Computed values

a free-standing (010) film of 6 cation layers cut from polar orthorhombic (Pca21) Hf0.5Zr0.5O2, polar axis c, Hf and Zr in alternate planes, 1×2 cell, bare by r²SCAN+rVV10 (remark: not checked against measurements; it may have no barrier to the lower form; only metastable) => mean cation Bader charge in cation layer 1 (counted from the surface, mean of both faces) 2.58 e, mean cation Bader charge in cation layer 2 (counted from the surface, mean of both faces) 2.66 e, mean cation Bader charge in cation layer 3 (counted from the surface, mean of both faces) 2.67 e
amorphous In-Ga-Zn oxide (In:Ga:Zn = 5:1:3), Zn atom (bonded to 4 O; 3.36 Å from the defect) at interstitial H (charge -1; as H on metal; nearest metals In at 1.8 Å, Zn at 1.9 Å, In at 2.3 Å, Ga at 2.5 Å and Zn at 3.4 Å) by LAK on r²SCAN geometries (remark: such values missed their lab check; a learned potential made the glass; usually not the lowest form at this charge) => quadrupole coupling C_Q of ⁶⁷Zn 14.8 MHz
zinc-blende GeSi (F-43m), Li on Ge's site by r²SCAN with HSE06 band edges (remark: not converged with the cell's size; may be too deep; only probably shallow) => transition level above valence band (0/-1) 0.11 eV, transition level below conduction band (0/-1) 0.98 eV
a rearranged form of amorphous SiO2 with OH, after replacing 4.1 OH per nm² by F, 1.45 nm² cell by RPBE//r²SCAN+rVV10 (remark: a rebuilt layer, which a real surface needn't reach; one patch of a glass that a learned potential made) => shift of the vacuum level from the unmodified surface (against the potential deep in the slab) 0.92 eV
wurtzite AlN with Mg on 12.5% of the cation sites and Mo on 4.17% of the cation sites, stress-free, one quasi-random Al40Mg6Mo2N48 cell, single domain by DFT-LDA (remark: the same calculation in r2SCAN+rVV10 missed its lab check) => piezoelectric constant d33 10.8 pm/V, piezoelectric constant d31 -4.0 pm/V, piezoelectric constant d15 -3.1 pm/V, piezoelectric constant d33,f of a clamped film (along c) 7.51 pm/V
ZrO2 in the polar orthorhombic Pca2_1 structure with La replacing 6.25% and Ti replacing 3.12% of the cations, charge-balanced by vacancies on 1.56% of the O sites, fully relaxed, one Zr29La2TiO63 SQS, uniform switching through the tetragonal P4_2/nmc structure by DFT-LDA (remark: not checked against measurements) => switching barrier 20.2 meV per formula unit, energy of the reversed state relative to the start, with the dopants left in place 3.7 meV per formula unit, spontaneous polarization (half the charge switched along c) 48.9 μC/cm²
low-density amorphous SiO2 with a single Zn interstitial, charge state +2, E_F at midgap, averaged over the lowest-energy site of each cell by PBEsol on r²SCAN geometries (remark: not checked against measurements; the glass is a bond-switching model) => solution energy (against bulk Zn) 3.28 eV, solution energy (against a free Zn atom) 1.70 eV
the gas-phase dissociation AlMe3(AsH3) → AlMe3 + AsH3 by PBE0-D3(BJ)//ωB97X-D3(BJ) (remark: not checked against measurements) => bond dissociation energy at 0 K 0.38 eV